Simulation summary

Q: What does r2SCAN meta-GGA give for an In atom (bonded to 5 O; 3.92 Å from the defect) at interstitial H (charge +1; as a hydroxyl; nearest metals Ga at 2.3 Å, Zn at 2.6 Å, Ga at 2.9 Å, In at 3.1 Å and Ga at 3.2 Å) in amorphous InGaZnO_x (In/Ga/Zn molar ratio 2/2/1) (remark: such values missed their lab check, which had only other elements; a learned potential made the glass; includes a lasting rearrangement of the glass)?
A: The nuclear quadrupole interaction constant C_Q(¹¹⁵In) is -162 MHz and the EFG asymmetry parameter η is 0.78.

Q: What does r2SCAN meta-GGA give for an In atom (bonded to 5 O; 3.86 Å from the defect) at an O vacancy holding two H (charge +2; as one H on metal and a hydroxyl; the missing O was bonded to 3 In and 1 Zn; nearest metals In at 2.0 Å, In at 2.5 Å, In at 2.6 Å, Zn at 2.6 Å and In at 3.6 Å) in amorphous InGaZnO_x (In/Ga/Zn molar ratio 5/1/3) (remark: such values missed their lab check, which had only other elements; a learned potential made the glass)?
A: The nuclear quadrupole interaction constant C_Q(¹¹⁵In) is 260 MHz and the EFG asymmetry parameter η is 0.44.

Task: estimate the HSE06 on r²SCAN geometries result for an In atom (with a share of the trapped electrons; neighbours O at 2.19, 2.19, 2.19 and 2.37 Å; nearest metal In at 2.86 Å; 2.92 Å from the defect) at an O vacancy holding one H (charge -1; as H on metal; the missing O was bonded to 1 In and 2 Zn; nearest metals Zn at 1.9 Å, Zn at 2.3 Å, Zn at 2.9 Å, In at 2.9 Å and Zn at 3.3 Å) in amorphous InGaZnO_x (In/Ga/Zn molar ratio 1/1/2) (remark: such values missed their lab check, which had only other elements; a learned potential made the glass; it may ionize in a larger cell; metals trap two of the electrons, and in HSE06 such forms are almost never as stable as charge +1; includes a lasting rearrangement of the glass).
Answer: nuclear quadrupole interaction constant C_Q(¹¹⁵In) 337 MHz and EFG asymmetry parameter η 0.38

Q: What does LAK on r²SCAN geometries give for an In atom (bonded to 6 O; to 5 O without the defect; 2.62 Å from the defect) at interstitial H (charge -1; as a hydroxyl; nearest metals In at 2.6 Å, In at 2.6 Å, In at 3.2 Å, Ga at 3.3 Å and Zn at 3.7 Å) in amorphous In-Ga-Zn oxide (In:Ga:Zn = 3:1:1) (remark: such values missed their lab check, which had only other elements; a learned potential made the glass; metals trap two of the electrons, and in HSE06 such forms are almost never as stable as charge +1)?
A: The nuclear quadrupole interaction constant C_Q(¹¹⁵In) is -270 MHz.

Task: estimate the r2SCAN meta-GGA result for an In atom (bonded to 5 O; 2.59 Å from the defect) at interstitial H (charge +1; as a hydroxyl; nearest metals In at 2.6 Å, In at 2.6 Å, In at 2.9 Å, Ga at 3.1 Å and In at 3.1 Å) in amorphous InGaZnO4 of low density (5.24 g/cm³) (remark: such values missed their lab check, which had only other elements; a learned potential made the glass).
Answer: nuclear quadrupole interaction constant C_Q(¹¹⁵In) 216 MHz and EFG asymmetry parameter η 0.41

Task: estimate the r2SCAN meta-GGA result for an In atom (with a share of the trapped electrons; neighbours O at 2.14, 2.15, 2.20 and 2.22 Å; nearest metal In at 3.02 Å; 1.61 Å from the defect) at an O vacancy (charge 0; the missing O was bonded to 4 In; nearest metals In at 1.6 Å, In at 2.0 Å, In at 2.2 Å, In at 2.6 Å and Ga at 3.7 Å) in amorphous In-Ga-Zn oxide (In:Ga:Zn = 4:1:1) (remark: such values missed their lab check, which had only other elements; a learned potential made the glass; it may ionize in a larger cell).
Answer: nuclear quadrupole interaction constant C_Q(¹¹⁵In) 192 MHz and EFG asymmetry parameter η 0.77

Q: What does HSE06 on r²SCAN geometries give for an In atom (bonded to 6 O; 3.93 Å from the defect) at an O vacancy (charge +2; the missing O was bonded to 1 Ga and 3 Zn; nearest metals Zn at 2.1 Å, Ga at 2.3 Å, Zn at 2.5 Å, Zn at 2.6 Å and Zn at 3.1 Å) in amorphous InGaZnO_x (In/Ga/Zn molar ratio 1/3/6) (remark: such values missed their lab check, which had only other elements; a learned potential made the glass; includes a lasting rearrangement of the glass)?
A: The nuclear quadrupole interaction constant C_Q(¹¹⁵In) is 146 MHz.

Q: What does LAK on r²SCAN geometries give for an In atom (bonded to 4 O; 3.36 Å from the defect) at interstitial H (charge -1; as H on metal; nearest metals In at 1.9 Å, In at 1.9 Å, In at 3.0 Å, In at 3.1 Å and In at 3.4 Å) in amorphous ternary oxide containing indium and zinc in a mole ratio of 2 to 1 (remark: such values missed their lab check, which had only other elements; a learned potential made the glass; the structure isn't a minimum in HSE06; usually not the lowest form at this charge)?
A: The nuclear quadrupole interaction constant C_Q(¹¹⁵In) is -229 MHz.

Q: What does HSE06 on r²SCAN geometries give for an In atom (bonded to 6 O; 3.55 Å from the defect) at an O vacancy holding one H (charge +1; as H on metal; the missing O was bonded to 1 In and 3 Zn; nearest metals Zn at 1.9 Å, Zn at 1.9 Å, Zn at 2.5 Å, In at 2.7 Å and In at 3.3 Å) in amorphous In-Zn oxide (In:Zn = 1:3) (remark: such values missed their lab check, which had only other elements; a learned potential made the glass; the structure isn't a minimum in HSE06)?
A: The nuclear quadrupole interaction constant C_Q(¹¹⁵In) is 96 MHz.

Task: estimate the HSE06 on r²SCAN geometries result for an In atom (bonded to 5 O; 3.45 Å from the defect) at an O vacancy holding one H (charge -1; as H on metal; the missing O was bonded to 1 In and 2 Ga; nearest metals Ga at 1.9 Å, Ga at 2.0 Å, In at 2.2 Å, In at 3.1 Å and Ga at 3.2 Å) in amorphous ternary oxide containing indium and gallium in a mole ratio of 1 to 1 (remark: such values missed their lab check, which had only other elements; a learned potential made the glass; it may ionize in a larger cell; metals trap two of the electrons, and in HSE06 such forms are almost never as stable as charge +1).
Answer: nuclear quadrupole interaction constant C_Q(¹¹⁵In) -270 MHz

Q: What does r2SCAN meta-GGA give for an In atom (bonded to 6 O at 2.12 to 2.41 Å) in amorphous In-Zn oxide (In:Zn = 1:1) (defect-free, quenched sample 3) (remark: such values missed their lab check, which had only other elements; a learned potential made the glass)?
A: The nuclear quadrupole interaction constant C_Q(¹¹⁵In) is 202 MHz and the EFG asymmetry parameter η is 0.45.

Q: What does LAK on r²SCAN geometries give for an In atom (bonded to 5 O; 3.76 Å from the defect) at an O vacancy holding two H (charge +2; as one H on metal and a hydroxyl; the missing O was bonded to 4 In; nearest metals In at 2.1 Å, In at 2.5 Å, In at 2.8 Å, In at 2.9 Å and In at 3.5 Å) in glassy In2O3 (remark: such values missed their lab check, which had only other elements; a learned potential made the glass)?
A: The nuclear quadrupole interaction constant C_Q(¹¹⁵In) is 189 MHz.

Task: estimate the LAK on r²SCAN geometries result for an In atom (bonded to 6 O at 2.06 to 2.32 Å) in amorphous InGaZnO_x (In/Ga/Zn molar ratio 4/2/3) (defect-free, quenched sample 3) (remark: such values missed their lab check, which had only other elements; a learned potential made the glass).
Answer: nuclear quadrupole interaction constant C_Q(¹¹⁵In) -297 MHz

Q: What does HSE06 on r²SCAN geometries give for an In atom (bonded to 6 O at 2.09 to 2.42 Å) in amorphous In-Zn oxide (In:Zn = 5:1) (defect-free, quenched sample 1) (remark: such values missed their lab check, which had only other elements; a learned potential made the glass; the sign means little, as η is near 1)?
A: The nuclear quadrupole interaction constant C_Q(¹¹⁵In) is 118 MHz.

Q: What does LAK on r²SCAN geometries give for an In atom (bonded to 6 O; 3.90 Å from the defect) at interstitial H (charge -1; as H on metal; nearest metals Ga at 1.5 Å, Ga at 3.0 Å, In at 3.0 Å, Ga at 3.1 Å and Ga at 3.2 Å) in amorphous In-Ga oxide (In:Ga = 3:1) (remark: such values missed their lab check, which had only other elements; a learned potential made the glass; usually not the lowest form at this charge)?
A: The nuclear quadrupole interaction constant C_Q(¹¹⁵In) is 121 MHz.

Task: estimate the LAK on r²SCAN geometries result for an In atom (bonded to 5 O; 3.29 Å from the defect) at interstitial H (charge -1; as H on metal; nearest metals Ga at 1.6 Å, Ga at 2.1 Å, Zn at 2.9 Å, Ga at 3.2 Å and Ga at 3.2 Å) in amorphous In-Ga-Zn oxide (In:Ga:Zn = 2:1:2) (remark: such values missed their lab check, which had only other elements; a learned potential made the glass; usually not the lowest form at this charge).
Answer: nuclear quadrupole interaction constant C_Q(¹¹⁵In) 279 MHz

Q: What does r2SCAN meta-GGA give for an In atom (bonded to 5 O; 3.46 Å from the defect) at interstitial H (charge -1; as a hydroxyl; nearest metals Zn at 2.5 Å, Zn at 2.5 Å, Zn at 2.5 Å, Zn at 2.6 Å and Zn at 3.1 Å) in amorphous In-Ga-Zn oxide (In:Ga:Zn = 1:1:4) (remark: such values missed their lab check, which had only other elements; a learned potential made the glass; metals trap two of the electrons, and in HSE06 such forms are almost never as stable as charge +1)?
A: The nuclear quadrupole interaction constant C_Q(¹¹⁵In) is 250 MHz and the EFG asymmetry parameter η is 0.70.

Task: estimate the HSE06 on r²SCAN geometries result for an In atom (bonded to 5 O; 3.98 Å from the defect) at an O vacancy holding two H (charge +2; as one H on metal and a hydroxyl; the missing O was bonded to 2 In, 1 Ga and 1 Zn; nearest metals Ga at 1.7 Å, In at 2.2 Å, Zn at 2.6 Å, In at 2.7 Å and Ga at 3.7 Å) in amorphous InGaZnO_x (In/Ga/Zn molar ratio 1/3/2) (remark: such values missed their lab check, which had only other elements; a learned potential made the glass).
Answer: nuclear quadrupole interaction constant C_Q(¹¹⁵In) -98 MHz

Q: What does LAK on r²SCAN geometries give for an In atom (bonded to 6 O; 3.60 Å from the defect) at interstitial H (charge -1; as H on metal; nearest metals Zn at 1.6 Å, Zn at 1.9 Å, Zn at 2.8 Å, Zn at 3.0 Å and In at 3.1 Å) in amorphous InGaZnO_x (In/Ga/Zn molar ratio 2/1/3) (remark: such values missed their lab check, which had only other elements; a learned potential made the glass; the structure isn't a minimum in HSE06; usually not the lowest form at this charge; the sign means little, as η is near 1)?
A: The nuclear quadrupole interaction constant C_Q(¹¹⁵In) is 301 MHz.

Q: What does HSE06 on r²SCAN geometries give for an In atom (bonded to 4 O; to 5 O without the defect; 2.58 Å from the defect) at an O vacancy (charge 0; the missing O was bonded to 3 In and 1 Zn; nearest metals In at 1.8 Å, In at 2.0 Å, Zn at 2.1 Å, In at 2.6 Å and Ga at 3.3 Å) in amorphous In-Ga-Zn oxide (In:Ga:Zn = 2:1:1) (remark: such values missed their lab check, which had only other elements; a learned potential made the glass)?
A: The nuclear quadrupole interaction constant C_Q(¹¹⁵In) is -215 MHz.

Task: estimate the LAK on r²SCAN geometries result for an In atom (bonded to 5 O; 3.38 Å from the defect) at an O vacancy (charge +2; the missing O was bonded to 3 In and 1 Zn; nearest metals In at 2.4 Å, In at 2.4 Å, In at 2.4 Å, Zn at 2.9 Å and In at 3.2 Å) in amorphous InGaZnO_x (In/Ga/Zn molar ratio 3/1/2) (remark: such values missed their lab check, which had only other elements; a learned potential made the glass).
Answer: nuclear quadrupole interaction constant C_Q(¹¹⁵In) 156 MHz

Task: estimate the r2SCAN meta-GGA result for an In atom (bonded to 5 O at 2.03 to 2.32 Å) in amorphous ternary oxide containing indium and zinc in a mole ratio of 1 to 2 (defect-free, quenched sample 1) (remark: such values missed their lab check, which had only other elements; a learned potential made the glass; the sign means little, as η is near 1).
Answer: nuclear quadrupole interaction constant C_Q(¹¹⁵In) -310 MHz and EFG asymmetry parameter η 0.91